Computed values

HSE06 predicts that NiTe6O13 (space group R-3, #148) has a largest absolute integrated magnetization in any Ni atomic sphere of 1.74 μB.
HSE06 gives Ti2I3Br3 (space group P-62m, #189) a largest absolute integrated magnetization in any Ti atomic sphere of 0.80 μB.
HSE06 predicts that InNi6As (space group P4/mmm, #123) has a largest absolute integrated magnetization in any Ni atomic sphere of 0.82 μB.
HSE06 gives Bi6CoO16S2 (space group C2, #5) a largest absolute integrated magnetization in any Co atomic sphere of 2.52 μB.